Calculated properties

- a-HfO₂/a-In₃GaZn₂O₈ stack, interstitial O (charge -2; 0.7 Å into the amorphous HfO2 from the interface; nearest its centre are O at 0.0 Å, Zn at 2.0 Å and Hf at 2.1 Å) in a stack: PBEsol on HSE06 geometries (remark: atoms' shifts narrowly missed their lab check; one small model of the interface; includes a wider rearrangement of the stack) initial-state contribution to the defect-induced Zn 2p binding-energy shift of an atom 2.0 Å from the defect's center -0.75 eV, initial-state contribution to the defect-induced Hf 4f binding-energy shift of an atom 2.1 Å from the defect's center -0.09 eV, initial-state contribution to the defect-induced In 3d binding-energy shift of an atom 2.1 Å from the defect's center -0.81 eV, initial-state contribution to the defect-induced O 1s binding-energy shift of an atom 2.5 Å from the defect's center -0.45 eV, defect-induced O 1s core-level binding energy shift (initial-state approximation, single atom at 2.8 Å from the defect centre, lower-valued of 2 groups there) -0.86 eV, defect-induced O 1s XPS binding energy shift in the initial-state approximation for the one atom of the higher-valued of 2 types located 2.8 Å from the center of the defect -0.18 eV